single layer SnSiS2 of SnS type (upper: Si and S, lower: Sn and S), concerted switching of the whole cell at fixed lattice vectors, s the path length through all atomic coordinates by r²SCAN+rVV10 (remark: not checked against measurements) → metal-atom polar displacement along the armchair axis (s = 2.71 Å) -0.18 Å, metal-atom polar displacement along the armchair axis (s = 3.26 Å) -0.54 Å, metal-atom polar displacement along the armchair axis (s = 3.61 Å) -0.72 Å